r²SCAN gives the (1 1 0) facet of Nd<sub>3</sub>InC (Pm-3m) a surface energy of 1.1 J/m².
r²SCAN predicts that MgGa<sub>2</sub> (Imma) has an energy of formation of -0.1 eV per atom. In experiments on MgGa2 (phase not stated), the formation enthalpy is -0.09575 eV/atom (derived from measured fusion and liquid mixing enthalpies, fusion and mixing calorimetry).
r²SCAN+rVV10, for the best-conducting or the mean polarisation predicts that ZrSBr (Pmmn) (wavelength: 633, thickness: 10) has an energy of the lowest plasmon for the best-conducting or the mean polarisation of 2.27 eV.
r²SCAN+rVV10 predicts that RbIrS<sub>2</sub> (R-3m) has a volume of 21 Å³ per atom.
r²SCAN gives InSnF<sub>3</sub> (P2<sub>1</sub>/c) an energy of formation of -2.2 eV per atom.
r²SCAN gives SrBe<sub>3</sub>O<sub>4</sub> (P-62c) (remark: without LO-TO splitting) a top optical phonon of 1004 cm⁻¹.
r²SCAN predicts that Li2CdTiO4 (I-42m) has a calculated band gap of 3.5 eV.
r²SCAN predicts that Lu<sub>2</sub>RhIr (Fm-3m) has a logarithmic mean energy of the phonons that couple in r2SCAN of 11.7 meV and a product of λ and the phonons' mean square energy in r2SCAN of 11 meV².
r²SCAN gives KHfF<sub>5</sub> (Pnma) a volume of 16 Å³ per atom.
r²SCAN gives Ac2TiO5 (Pnma) (remark: without LO-TO splitting) a top optical phonon of 809 cm⁻¹.
r²SCAN gives Pd6Pt9P2 (R-3) a share of sunlight that a flat surface absorbs of 35 %, a plasmonic quality −ε1/ε2 at 633 nm of 0.44, a reflectance at 633 nm of 66 %, a transmittance of daylight through a film 10 nm thick of 22 %, a contrast of the reflectance between polarisations at 633 nm of 1 points and a ratio of the second-greatest to the greatest of the three principal plasma energies of 0.95.
r²SCAN+rVV10 predicts that Tl<sub>2</sub>PbHfSe<sub>4</sub> (C2/c) has a density-of-states mass of the electrons of 0.31 mₑ, an electron mass in the lightest direction of 0.23 mₑ, an electron mass in the heaviest direction of 0.45 mₑ, an electrons' distance to the next band at their edge of 0.81 eV, a density-of-states mass of the holes of 0.34 mₑ and a hole mass in the lightest direction of 0.20 mₑ.
r²SCAN predicts that monoclinic sodium hexafluoroscandate has a density of 2.94 g/cm³ and a cohesive energy of 4.77 eV/atom. Experiment gives Na3ScF6 (P21/c) a density of 2.87 g/cm³ (β, X-ray density, X-ray diffraction).
r²SCAN gives K2PdP2 (Cmcm) an electronic permittivity of 6.85.
r²SCAN gives titanium monotelluride (P-6m2) a density of 6.86 g/cm³, an energy above competing phases of 104 meV/atom, a cohesive energy of 4.19 eV/atom and a states at Fermi level of 0.25 per eV per atom.
r²SCAN+rVV10 gives K<sub>2</sub>Ti<sub>2</sub>O<sub>5</sub>·2H<sub>2</sub>O (C2/m) an energy of formation of -2.2 eV per atom.